Computed values

Within mBEEF, a neutral interstitial B atom in Sr2RuRhSi2 (P-4m2) (24-atom cell, from the pure elements) (remark: doubtful: it includes the strain energy of another functional's geometry) is found to have a ΔE_f of 1.3 eV.

A neutral Ti-on-W antisite (site 1 of 3) in TiTa6W5 (Immm) (24-atom cell, from the pure elements) was studied in r2SCAN+SOC, where its ΔE_f equals 0.4 eV.

Within DFT (LDA), a neutral Ga vacancy (site 2 of 3) in Ga3AlNAs3 (Pm) (32-atom cell, from the pure elements) (remark: doubtful: it includes the strain energy of another functional's geometry) is found to have a ΔE_f of 2.3 eV.

Within DFT-r2SCAN, a neutral Ga antisite on the Ir site (5-fold site) in Y2Ir3GaSi4 (P-4m2) (30-atom cell, from the pure elements) is found to have a ΔE_f of 1.7 eV.